First-principles data

With rev-vdW-DF2//r²SCAN+rVV10, we obtain for atomic O adsorbed on chlorinated α-Al2O3(0001), with 5.1 terminal Cl and 5.1 bridging OH per nm² (coverage 0.73 per nm², reacted: OCl (with Cl from the surface, on Al)) (remark: not checked against measurements; other products may be lower) a reactive adsorption energy from the gas (negative if exothermic) of -2.90 eV.
With ωB97M-V//r²SCAN+rVV10, we obtain for dicobalt hexacarbonyl tert-butylacetylene adsorbed on hydroxylated monoclinic ZrO2(-111), with 4.5 bridging OH per nm² (coverage 0.75 per nm², reacted: 1 of its O on 1 Zr, 1 of its Co on 1 O, rearranged, and in the adsorbate 1 Co-C bond opened and 1 C-C and 1 Co-C bonds formed, and in the surface 1 Zr-O bond opened) (remark: not checked against measurements; other products may be lower) a reactive adsorption energy from the gas (negative if exothermic) of -1.43 eV.
Calculations on atomic O adsorbed on α-cristobalite SiO2(101) with 4.9 OCH3 per nm² (coverage 0.61 per nm², reacted: OH (with H from the surface, on C)) with r²SCAN+rVV10 (remark: not checked against measurements) yield a reactive adsorption energy from the gas (negative if exothermic) of -4.87 eV and a reactive adsorption energy (against half a free O2 molecule) of -2.04 eV.
Calculations on Ta(NMe2)5 adsorbed on Si(100)-(2×1), with one F on each dimer atom (coverage 0.85 per nm², reacted: split into TaC8H24N4F (with F from the surface, unbound) and C2H6N (on Si), 1 Ta-N bond opened) with RPBE-D3//r²SCAN+rVV10 (remark: not checked against measurements; other products may be lower) yield a reactive adsorption energy from the gas (negative if exothermic) of -1.28 eV.
Calculations on Ta(NMe2)5 adsorbed on bare W(110) (coverage 0.88 per nm², reacted: split into TaC8H24N4 (on W) and C2H6N (on W), 1 Ta-N bond opened) with r²SCAN+rVV10 (remark: this method missed its lab check; other products may be lower) yield a reactive adsorption energy from the gas (negative if exothermic) of -3.56 eV.
With ωB97M-V//r²SCAN+rVV10, we obtain for atomic N adsorbed on Si0.5Ge0.5(100)-(2×1), with one H on each dimer atom (coverage 0.82 per nm², reacted: NH (with H from the surface, on Si)) (remark: not checked against measurements; one random arrangement of the alloy; other products may be lower) a reactive adsorption energy from the gas (negative if exothermic) of -4.58 eV.
With r²SCAN+rVV10, we obtain for InMe3 adsorbed on bare β-Si3N4(0001) (coverage 0.67 per nm², reacted: split into In (on N) and 3 × CH3 (on Si), 3 In-C bonds opened) (remark: not checked against measurements; the surface is metastable, as it has a lower form; other products may be lower) a reactive adsorption energy from the gas (negative if exothermic) of -7.34 eV.
With RPBE-D3//r²SCAN+rVV10, we obtain for SiH2Cl2 on the bare (110) surface of rutile SnO2 (coverage 0.78 per nm², reacted: split into SiHCl2 (on O) and H (on O), 1 Si-H bond opened) (remark: not checked against measurements; electrons probably enter the slab's conduction band, so it's sensitive to the cell and method; depends on the slab's thickness; other products may be lower) a reactive adsorption energy from the gas (negative if exothermic) of -3.32 eV.
Calculations on GaCl3 adsorbed on bare Ru(0001) (coverage 0.99 per nm², reacted: split into GaCl (on Ru) and 2 × Cl (on Ru), 2 Ga-Cl bonds opened) with rev-vdW-DF2 (remark: the same calculation in r2SCAN+rVV10 missed its lab check; counts from the monomer, though the vapour can be largely dimers; other products may be lower) yield a reactive adsorption energy from the gas (negative if exothermic) of -4.18 eV.
With rev-vdW-DF2, we obtain for SF4 adsorbed on bare TiN(100) (coverage 0.86 per nm², reacted: split into SF (on Ti) and 3 × F (on Ti), 3 S-F bonds opened) (remark: the same calculation in r2SCAN+rVV10 missed its lab check) a reactive adsorption energy from the gas (negative if exothermic) of -7.37 eV.
Calculations on CH2 adsorbed on the hydroxylated anatase TiO2 (001) surface (4.7 terminal OH nm⁻²) (coverage 0.78 per nm², reacted: CH3 (with H from the surface, on O)) with rev-vdW-DF2//r²SCAN+rVV10 (remark: not checked against measurements; the real surface's reconstruction is left out; other products may be lower) yield a reactive adsorption energy from the gas (negative if exothermic) of -3.85 eV.
With ωB97M-V//r²SCAN+rVV10, we obtain for Hf(NEt2)4 adsorbed on hydroxylated monoclinic HfO2(-111), with 2.3 terminal OH and 2.3 bridging OH per nm² (coverage 0.57 per nm², reacted: HfC16H41N4 (with H from the surface, on O)) (remark: not checked against measurements; other products may be lower) a reactive adsorption energy from the gas (negative if exothermic) of -2.49 eV.
With vdW-DF2, we obtain for H3SiNMe2 adsorbed on the clean Rh(111) surface (coverage 1.01 per nm², reacted: split into SiC2H6N (on Rh) and 3 × H (on Rh), 3 Si-H bonds opened) (remark: the same calculation in r2SCAN+rVV10 missed its lab check) a reactive adsorption energy from the gas (negative if exothermic) of -2.40 eV.
With rev-vdW-DF2, we obtain for SiF4 on Mo(110) precovered with 0.5 ML O in threefold hollow sites, (2×1) cell (coverage 0.89 per nm², reacted: split into SiF3 (on O) and F (on Mo), 1 Si-F bond opened) (remark: not checked against measurements; other products may be lower) a reactive adsorption energy from the gas (negative if exothermic) of -0.54 eV.
Calculations on GaMe3 adsorbed on hydroxylated wurtzite ZnO(0001), with 5.6 bridging OH per nm² (coverage 0.92 per nm², reacted: split into GaC2H6 (on O) and CH3 (on Zn), 1 Ga-C bond opened) with r²SCAN+rVV10 (remark: not checked against measurements; the slab has an unscreened polarization field; other products may be lower) yield a reactive adsorption energy from the gas (negative if exothermic) of -2.20 eV.
Calculations on InEt3 adsorbed on bare β-Ga2O3(010) (coverage 0.73 per nm², reacted: split into InC4H10 (on O) and C2H5 (on Ga), 1 In-C bond opened) with r²SCAN+rVV10 (remark: not checked against measurements; the surface is metastable, as it has a lower form; other products may be lower) yield a reactive adsorption energy from the gas (negative if exothermic) of -4.00 eV.
Calculations on O adatom on H-terminated Ge(110) (one H per top-layer Ge atom) (coverage 0.74 per nm², reacted: OH (with H from the surface, on Ge)) with HSE06-D3//r²SCAN+rVV10 (remark: not checked against measurements; other products may be lower) yield a reactive adsorption energy from the gas (negative if exothermic) of -5.25 eV.
Calculations on GaMe3 adsorbed on bare InP(110) (coverage 0.68 per nm², reacted: split into GaC2H6 (on P) and CH3 (on In), 1 Ga-C bond opened) with ωB97M-V//r²SCAN+rVV10 (remark: the same calculation in r2SCAN+rVV10 missed its lab check; other products may be lower) yield a reactive adsorption energy from the gas (negative if exothermic) of -1.44 eV.
With rev-vdW-DF2//r²SCAN+rVV10, we obtain for HCl adsorbed on zinc-blende ZnS(110), with one H2S for each top Zn, a third of them split into SH and H (coverage 0.82 per nm², reacted: split into Cl (on Zn) and H (on S), 1 Cl-H bond opened) (remark: not checked against measurements; the surface is metastable, as it has a lower form; other products may be lower) a reactive adsorption energy from the gas (negative if exothermic) of -0.51 eV.